Calculated properties

[DD-PBE0 on HSE06 geometries] hexagonal La2O3 (space group P-3m1, #164), fluorine incorporated on the oxygen sublattice paired with a lanthanum vacancy, charge -3, spin 1/2, on the O site with 4 La at a mean 2.39 Å, about Cs symmetry, nucleus: La with 7 O at 2.35 to 2.80 Å, 3.76 Å from the atom with the most spin, mean of 2 alike (remark: hardly checked against measurements for such a metal; the orbital term is left out, and may be large; the isotropic part lacks core polarization): isotropic ¹³⁹La hyperfine coupling a = -10.9 MHz, axial ¹³⁹La hyperfine coupling b (A∥ = a + 2b) = 3.60 MHz